Formula; Case; Functional; Remark; Result
molecular O₂ at an interstitial site in a-InGaZnO₄ with a reduced density of 5.53 g/cm³; next to a void, where at charge 0 it settles as molecular O₂ in the triplet state, both O atoms lacking bonds to metal cations; HSE06; "a learned potential made the glass; not checked against measurements, and a related check on crystals missed; one site in one model"; "trap depth Ec − Et (0/-2) 0.10 eV; trap depth Ec − Et (0/-1) -0.12 eV; trap depth Ec − Et (-1/-2) 0.32 eV"
nitrogen substituting for oxygen in amorphous indium gallium zinc oxide (In:Ga:Zn = 3:1:2); O site originally coordinated by Ga (1.95 Å) and three In (2.08, 2.19 and 2.27 Å); HSE06 (relaxed in HSE06); "a learned potential made the glass; not checked against measurements, and a related check on crystals missed; the RPA puts such levels lower in energy; one site in one model"; trap depth Ec − Et (+1/-1) 0.62 eV
nitrogen substituting for oxygen in amorphous indium gallium zinc oxide (In:Ga:Zn = 2:1:3); site-averaged value; HISS; "a learned potential made the glass; not checked against measurements, and a related check on crystals missed"; "trap depth Ec − Et (+1/-1) 0.99 eV; trap level Et − Ev (+1/-1) 2.12 eV"
amorphous indium zinc oxide (In:Zn = 1:1 in atomic ratio) with interstitial hydrogen; 162-atom supercell, sample 6; r²SCAN; "a learned potential made the glass; not checked against measurements; the RPA puts such levels lower in energy"; (+1/-1) transition level below the conduction band minimum (most stable site for each charge state, hydride only for charge -1) -1.02 eV